## K3CeBr7 (Cm)
r2SCAN+rVV10 results
conduction-band density-of-states effective mass: 31 m_e
Nc at room temperature: 4.2e+21 per cm³
energy of the next conduction band above the lowest one: 0.04 eV
hole effective mass mp*: 2.2 m_e
density of states effective mass of holes: 4.6 m_e
effective DOS Nv (T = 300 K): 2.5e+20 per cm³

## tetragonal Hf4CoP (P4/mcc)
r²SCAN results
unscreened Drude ħω_p: 2.84 eV
lowest principal unscreened plasma frequency: 2.23 eV
lowest-energy plasmon: 19.08 eV
−Re(ε)/Im(ε) at a wavelength of 633 nm: 0.02
αs (opaque sample): 42 %
fraction of daylight transmitted by a 10-nm-thick film: 27 %

## rhombohedral Ra2PBr (R-3m)
HSE06 results
computed direct band gap: 1.93 eV
computed electronic band gap Eg with SOC included: 1.79 eV
computed smallest same-k valence-to-conduction gap with SOC: 1.79 eV

## orthorhombic CaAgZn2 (Cmcm)
r²SCAN results
EFG Vzz (Ca): 1.51 ×10²¹ V/m²
EFG asymmetry (Ca): 0.26
magnitude of e²qQ/h at the Ca site: 1.49 MHz
position of the highest-frequency peak in the calcium NQR spectrum: 0.317 MHz
EFG Vzz (Ag): 7.28 ×10²¹ V/m²
EFG asymmetry (Ag): 0.71

## trigonal MgZn2As2 (P-3m1)
r²SCAN results
avg. Bader charge (Mg): 1.66 e
avg. Bader charge (Zn): 0.58 e
avg. Bader charge (As): -1.41 e

## monoclinic La4CoPd (C2/c)
r²SCAN results
ρλ along the worst axis: 40.2 ×10⁻¹⁶ Ω m²
current spin polarization: -4 %

## tetragonal Mg2RuPt9 (P4/mmm)
r²SCAN results
Drude plasma frequency: 3.48 eV
rms band velocity at the Fermi level: 3.15 ×10⁵ m/s
bulk resistivity × electron mean free path: 14.1 ×10⁻¹⁶ Ω m²
lowest plasma frequency ωp: 2.17 eV
maximum plasma energy ħω_p: 3.97 eV
best-axis ρλ: 10.9 ×10⁻¹⁶ Ω m²

## orthorhombic Li2SrPaCl8 (Cmmm)
r2SCAN+rVV10 results
effective mass of electrons: 10.00 m_e

## monoclinic Ag2Zn4Ga5 (C2/m)
r²SCAN results
imaginary part of the interband dielectric function at 3 eV: 11
imaginary part of the interband dielectric function at 5 eV: 2.5

## triclinic C9H10ClNO3S (P-1)
r2SCAN+rVV10 shifted to the HSE06 gap results
refractive index at 589 nm for light polarized at 20° to b: 1.61
589 nm refractive index along an indicatrix axis inclined at 40° to a: 1.78
589 nm refractive index for polarization 27° off the c-axis: 1.90

## monoclinic Ti5Zn2Ga5 (C2/m)
r²SCAN results
average Bader volume of Ti: 12.0 Å^3
average Bader volume of Zn: 15.3 Å^3
average Bader volume of Ga: 19.2 Å^3

## trigonal KYVBr6 (P-31c)
r2SCAN + SOC results
orbital moment μL of V for spins parallel to the c axis: -0.009 μB
V orbital moment for magnetization along [1 −1 0]: -0.008 μB

## Sr2Zn4InGa3 (P-4m2)
r²SCAN results
CIELAB lightness L*: 78
CIELAB red-green coordinate a*: -4
CIELAB b*: 0.00
C* value in CIELAB color space: 4

## tetragonal Rh2MnIn (P4/mmm)
r²SCAN results
unscreened Drude ħω_p: 4.57 eV
lowest principal unscreened plasma frequency: 4.42 eV
lowest-energy plasmon: 12.81 eV
αs (opaque sample): 46 %
fraction of daylight transmitted by a 10-nm-thick film: 28 %
spectral width of the indefinite-permittivity range: 0.00 eV

## orthorhombic CaPdGa2Al (Imm2)
r²SCAN results
volume: 19 Å3/atom

## C8H24Cl6N2Re (Fm-3m)
r2SCAN+rVV10 results
ΔEf: -0.4 eV/atom